Simulation summary

CsCaHF<sub>2</sub> in P4/mmm, calcium-site sodium, 1 in 6 by r²SCAN+rVV10 => net spin magnetization integrated over the cell 1 μ_B, largest atomic spin magnetic moment 0.251 μ_B
USbTe in P4/nmm, (100) surface, 4.2 Å film by PBEsol => N(E) within ~0.2 eV of E<sub>F</sub> 2.535 states/eV per atom, spin polarisation in the vicinity of the Fermi level 94.16 %, largest atomic spin magnetic moment 2.421 μ_B
Ta<sub>4</sub>MoC<sub>4</sub> in I4/m, (100) surface, 10.4 Å film by r²SCAN => surface energy γ 2.77 J/m²
Cr<sub>2</sub>Rh<sub>5</sub> in C2/c, (001) surface, 10.1 Å film by PBEsol => total magnetic moment per atom 0.19 μ_B/atom
stannite Cu2HgSnTe4, S substitutional on Te (S_Te), 1/16 substitution by HSE06 => substitutional energy -0.02 eV
Au<sub>3</sub>Ag<sub>3</sub>In<sub>2</sub> in P3m1, (11-20) surface, 7.4 Å film by HISS => calculated energy gap 0.00 eV
ilmenite-type ZnTiO3 in R-3, V substituting for Zn, 12.5% V by r²SCAN50 (remark: doubtful) => calculated largest E<sub>g</sub> near the Fermi energy 5.811 eV; vs expt.: undoped ZnTiO3 (R-3): band gap 3.06 eV
BiSF in P6<sub>3</sub>mc, (11-20) surface, 8.1 Å film by PBEsol => calculated energy gap 1.82 eV